{"formula": "NiCr2SnO6", "sg": "R3", "case": "-0.75% biaxial strain in the (11-20) plane", "xc": "PBEsol+DMFT", "maximum PM-phase persistent d-shell moment [μB]": 2.929, "max. instantaneous d moment [μB]": 3.063}
{"formula": "MnFe6", "sg": "C2/m", "case": "+3% uniaxial strain along [010], other dimensions held", "xc": "PBEsol+DMFT", "remark": "not the ground state", "maximum PM-phase persistent d-shell moment [μB]": 0.759, "max. instantaneous d moment [μB]": 2.192, "mass enhancement m*/m": 2.025}
{"formula": "CoPt", "sg": "P-3m1", "case": "+1% biaxial strain in the (0001) plane, other dimensions held", "xc": "PBEsol+DMFT", "maximum PM-phase persistent d-shell moment [μB]": 1.286, "max. instantaneous d moment [μB]": 1.795, "mass enhancement m*/m": 2.780}
{"formula": "FeCo5Li2", "sg": "I4/mmm", "case": "-0.8% uniaxial strain along [100]", "xc": "PBEsol+DMFT", "maximum PM-phase persistent d-shell moment [μB]": 2.002, "max. instantaneous d moment [μB]": 2.442}